cobalt protactinium oxide (CoPa<sub>4</sub>O<sub>10</sub>) (I4/m, no. 87) / r2SCAN+U / magnetisation 0.060 T / spin polarisation at Fermi level -99 %
LiCuScF6 (P42nm) / r2SCAN+U / mean Bader charge (Li) 0.92 e / mean Bader charge (Cu) 1.48 e / mean Bader charge (Sc) 2.26 e / mean Bader charge (F) -0.78 e
aluminum selenide (AlSe) (P-6m2, no. 187) / r2SCAN+rVV10 / bulk modulus 31 GPa
C<sub>7</sub>H<sub>5</sub>FO<sub>3</sub> (P2<sub>1</sub>/c, no. 14) / r2SCAN+rVV10 / mean Bader basin volume (C) 9.2 Å³ / mean Bader basin volume (H) 4.3 Å³ / mean Bader basin volume (O) 15.5 Å³ / mean Bader basin volume (F) 14.1 Å³
gold selenide (AuSe) (C2/c, no. 15) / DFT (r2SCAN) / colour CIELAB (L*) 74 / colour CIELAB (a*) 1 / colour CIELAB (b*) 6 / colour CIELAB (C*) 6
ScLi<sub>2</sub>SbSe<sub>4</sub> (P2/m, no. 10) / DFT (r2SCAN) / volume 22.0 Å³/atom
V<sub>7</sub>Au intermetallic (I4/mmm, no. 139) / DFT (r2SCAN) / mean Bader charge (V) 0.27 e / mean Bader charge (Au) -1.92 e
titanium oxide (Ti<sub>4</sub>O<sub>7</sub>) (C2/m, no. 12) / r2SCAN+U / electron mass (at 3° from the normal to the bc plane) 1.9 m_e / electron mass (at 3° from c) 4.0 m_e / electron mass (along b) 7.4 m_e
Mn<sub>3</sub>GeN (Cmcm, no. 63) / DFT (r2SCAN) / mean Bader basin volume (Mn) 11.3 Å³ / mean Bader basin volume (Ge) 19.6 Å³ / mean Bader basin volume (N) 10.8 Å³
CrAgAu6 (P4/mmm) / DFT (r2SCAN) / site moments (Cr) 3.87 μB
HfCo4Ir (F-43m) / DFT (r2SCAN) / energy of formation -0.29 eV/atom
PdO2 (P-3m1) / r2SCAN+rVV10 / distance to the next valence band 1.25 eV